DFT results

Q: What does r²SCAN+rVV10 shifted to the HSE06 gap give for Cs2RbGe2Br7 (space group C2/m)?
A: The calculated onset above band gap is 0.01 eV, the onset of direct absorption at 10 per μm is 2.49 eV, the direct absorption at 589 nm is 5.7 per μm and the efficiency of an ideal solar cell 0.5 μm thick by direct absorption is 27.4 %.